Calculated properties

wurtzite-type GaN containing Hf at 12.5% of cation sites and charge-balancing cation vacancies at 4.17% of cation sites (zero stress, one Ga40Hf6N48 special quasirandom structure (SQS)) was studied in r2SCAN meta-GGA (remark: the same calculation in r2SCAN+rVV10 missed its lab check), where its high-frequency dielectric constant perpendicular to the c axis equals 5.57 and its high-frequency relative permittivity ε∞ along c equals 5.74. wurtzite Al0.75Sc0.25N co-doped with Zn (8.33% of cation sites) and Ti (8.33% of cation sites) (zero stress, one Al28Sc12Ti4Zn4N48 special quasirandom structure (SQS)) was studied in HSE06 hybrid DFT (remark: the same calculation in r2SCAN+rVV10 missed its lab check), where its high-frequency dielectric constant perpendicular to the c axis equals 4.99 and its high-frequency relative permittivity ε∞ along c equals 5.29. Within r2SCAN+rVV10, boron-doped wurtzite AlN (16.7% of cation sites) ((0001) thin film under 0% biaxial strain, one quasirandom Al40B8N48 supercell) (remark: this method missed its lab check) is found to have a high-frequency dielectric constant perpendicular to the c axis of 4.34 and a high-frequency relative permittivity ε∞ along c of 4.52. wurtzite AlN with La on 16.7% of the cation sites, with the dopants filling whole columns along c (stress-free, Al40La8N48 cell) was studied in r2SCAN+rVV10 (remark: this method missed its lab check), where its high-frequency dielectric constant perpendicular to the c axis equals 5.13 and its high-frequency relative permittivity ε∞ along c equals 5.07. Within GGA-PBEsol, gallium-doped wurtzite Al0.75Sc0.25N (16.7% of cation sites) (zero stress, one Al28Sc12Ga8N48 special quasirandom structure (SQS)) (remark: the same calculation in r2SCAN+rVV10 missed its lab check) is found to have a high-frequency dielectric constant perpendicular to the c axis of 5.40 and a high-frequency relative permittivity ε∞ along c of 5.66. gadolinium-doped wurtzite Al0.75Sc0.25N (2.08% of cation sites) (zero stress, one Al35Sc12GdN48 special quasirandom structure (SQS)) was studied in r2SCAN meta-GGA (remark: the same calculation in r2SCAN+rVV10 missed its lab check), where its high-frequency dielectric constant perpendicular to the c axis equals 4.86 and its high-frequency relative permittivity ε∞ along c equals 5.05. Within HSE06 hybrid DFT, wurtzite GaN doped with 33.3% Sc on the cation sites, with the dopants aligned in continuous columns along the c axis (unstrained Ga32Sc16N48 supercell) (remark: the same calculation in r2SCAN+rVV10 missed its lab check) is found to have a high-frequency dielectric constant perpendicular to the c axis of 5.38 and a high-frequency relative permittivity ε∞ along c of 5.44. scandium-doped wurtzite AlN (33.3% of cation sites) ((0001) thin film under +1% biaxial strain, one quasirandom Al32Sc16N48 supercell) was studied in GGA-PBEsol (remark: the same calculation in r2SCAN+rVV10 missed its lab check), where its high-frequency dielectric constant perpendicular to the c axis equals 5.42 and its high-frequency relative permittivity ε∞ along c equals 5.77. wurtzite AlN co-doped with Zn (25% of cation sites) and Sn (25% of cation sites) (zero stress, one Al24Zn12Sn12N48 special quasirandom structure (SQS)) was studied in HSE06 hybrid DFT (remark: the same calculation in r2SCAN+rVV10 missed its lab check), where its high-frequency dielectric constant perpendicular to the c axis equals 5.10 and its high-frequency relative permittivity ε∞ along c equals 5.30. lanthanum-doped wurtzite Al0.67Sc0.33N (8.33% of cation sites) ((0001) thin film under 0% biaxial strain, one quasirandom Al28Sc16La4N48 supercell) was studied in r2SCAN+rVV10 (remark: this method missed its lab check), where its high-frequency dielectric constant perpendicular to the c axis equals 5.46 and its high-frequency relative permittivity ε∞ along c equals 5.58. wurtzite GaN co-doped with Be (16.7% of cation sites) and Si (16.7% of cation sites) (zero stress, one Ga32Be8Si8N48 special quasirandom structure (SQS)) was studied in GGA-PBEsol (remark: the same calculation in r2SCAN+rVV10 missed its lab check), where its high-frequency dielectric constant perpendicular to the c axis equals 5.46 and its high-frequency relative permittivity ε∞ along c equals 5.67. Within GGA-PBEsol, wurtzite AlN co-doped with Zn (25% of cation sites) and Ge (25% of cation sites) (zero stress, one Al24Zn12Ge12N48 special quasirandom structure (SQS)) (remark: the same calculation in r2SCAN+rVV10 missed its lab check) is found to have a high-frequency dielectric constant perpendicular to the c axis of 5.45 and a high-frequency relative permittivity ε∞ along c of 5.69. Within GGA-PBEsol, scandium-doped wurtzite AlN (16.7% of cation sites) ((0001) thin film under +2% biaxial strain, one quasirandom Al40Sc8N48 supercell) (remark: the same calculation in r2SCAN+rVV10 missed its lab check) is found to have a high-frequency dielectric constant perpendicular to the c axis of 5.03 and a high-frequency relative permittivity ε∞ along c of 5.32. wurtzite Al0.67Sc0.33N with La on 16.7% of the cation sites ((0001) film at -1% biaxial strain, one quasi-random Al24Sc16La8N48 cell) was studied in r2SCAN+rVV10 (remark: this method missed its lab check), where its high-frequency dielectric constant perpendicular to the c axis equals 5.85 and its high-frequency relative permittivity ε∞ along c equals 5.95. wurtzite-type Al0.75Sc0.25N doped with beryllium on 4.17% of the cation sites and oxygen on 4.17% of the anion sites (zero stress, one Al34Sc12Be2N46O2 special quasirandom structure (SQS)) was studied in r2SCAN meta-GGA (remark: the same calculation in r2SCAN+rVV10 missed its lab check), where its high-frequency dielectric constant perpendicular to the c axis equals 4.69 and its high-frequency relative permittivity ε∞ along c equals 4.92. wurtzite AlN with In on 4.17% of the cation sites (stress-free, one quasi-random Al46In2N48 cell) was studied in r2SCAN meta-GGA (remark: the same calculation in r2SCAN+rVV10 missed its lab check), where its high-frequency dielectric constant perpendicular to the c axis equals 4.27 and its high-frequency relative permittivity ε∞ along c equals 4.46.